monoclinic HfO2(-111) hydroxylated to 2.3 bridged and 2.3 terminal OH groups/nm², surface O atom (bonded to 3 Hf, and to Sn of the adsorbate; 1.3 Å below the adsorbate-free surface's top heavy atom) beside the adsorbed product of the step O-Sn(NMe2)3* + H2O → O-Sn(NMe2)2(OH)* + HNMe2 (earlier: Sn(NMe2)4 binds at O-H and loses NMe2 as HNMe2), adsorbate coverage of 0.76 per nm² | r2SCAN ΔSCF on r2SCAN+rVV10 geometries (remark: its lab check passed, but had no case like this; the product may have lower forms) | binding energy Eb of the oxygen 1s level with respect to the vacuum level of the surface without adsorbates (calibrated to one measured line): 535.13 eV | O 1s CLS relative to the substrate component: -0.07 eV | O 1s BE shift from the substrate line (initial-state part only): -0.11 eV | final-state contribution to the O 1s core-level shift relative to the substrate peak: 0.04 eV
α-cristobalite SiO2(101) with 4.9 single silanols per nm², surface O atom (bonded to Si, and to W of the adsorbate; 0.3 Å below the adsorbate-free surface's top heavy atom) beside the adsorbed product of the step O-WCl4* + NH3 → O-WCl3(NH2)* + HCl (earlier: WCl5 binds at O-H and loses Cl as HCl), coverage 0.61 per nm² | r2SCAN ΔSCF on r2SCAN+rVV10 geometries (remark: its lab check passed, but had no case like this; the product may have lower forms) | binding energy Eb of the oxygen 1s level with respect to the vacuum level of the surface without adsorbates (calibrated to one measured line): 537.31 eV | O 1s CLS relative to the substrate component: -0.66 eV | O 1s BE shift from the substrate line (initial-state part only): 0.35 eV | final-state contribution to the O 1s core-level shift relative to the substrate peak: -1.01 eV